Computed values

The substitutional Cu-S pair (both on Mo sites) in molybdenum (Im-3m) (108-site supercell, 2.96 Å apart, on lattice sites 2.73 Å apart, sharing no host neighbours) was studied in r2SCAN, where its nearest S–Mo separation equals 2.48 Å and its offset Δr(S) from the lattice site equals 0.25 Å.